InBiS₂ [C2/m], (010)-oriented surface, t_film = 5.6 Å
functional: r²SCAN+SOC
ionization energy: 5.36 eV